monoclinic Hf4Zn2In5 in P2/m, no. 10 was studied in r²SCAN, where its average interband ε₂ between 800 and 2500 nm equals 34.
orthorhombic La4BiTeS2 in Imma, no. 74 was studied in r2SCAN+rVV10, where its average interband ε₂ between 800 and 2500 nm equals 12.
tetragonal Ta5Sb4 in I4/m, no. 87 was studied in r²SCAN, where its average interband ε₂ between 800 and 2500 nm equals 36.
VRhIrPt in Pmmm was studied in r²SCAN, where its average interband ε₂ between 800 and 2500 nm equals 48.
Within r²SCAN, tetragonal SrNi4Ge4 in I4/m, no. 87 is found to have an average interband ε₂ between 800 and 2500 nm of 17.
Within r²SCAN, tetragonal LaPtAl2Ge in I4mm, no. 107 is found to have an average interband ε₂ between 800 and 2500 nm of 29.
orthorhombic Ho2Pt in Pnma, no. 62 was studied in r²SCAN, where its average interband ε₂ between 800 and 2500 nm equals 28.
Within r²SCAN, orthorhombic Zr2AlSn3 in Amm2, no. 38 is found to have an average interband ε₂ between 800 and 2500 nm of 28.
Within r²SCAN, trigonal ScZr2Ru3 in P-3m1, no. 164 is found to have an average interband ε₂ between 800 and 2500 nm of 17.
Ta4ZnC2As in P-6m2 was studied in r²SCAN, where its average interband ε₂ between 800 and 2500 nm equals 33.
Ti2AlB6 in P6/mmm was studied in r²SCAN, where its average interband ε₂ between 800 and 2500 nm equals 27.
orthorhombic Pd3AuO6 in Cmmm, no. 65 was studied in r²SCAN, where its average interband ε₂ between 800 and 2500 nm equals 15.
Within r2SCAN+rVV10, orthorhombic Y4GaTe3 in Cmmm, no. 65 is found to have an average interband ε₂ between 800 and 2500 nm of 13.
orthorhombic Ba2CaAl2Ge2 in Immm, no. 71 was studied in r²SCAN, where its average interband ε₂ between 800 and 2500 nm equals 11.
Within r²SCAN, rhombohedral SrAuAl4Ge2 in R-3m, no. 166 is found to have an average interband ε₂ between 800 and 2500 nm of 12.
monoclinic Sr3In4Sn2 in C2/m, no. 12 was studied in r²SCAN, where its average interband ε₂ between 800 and 2500 nm equals 17.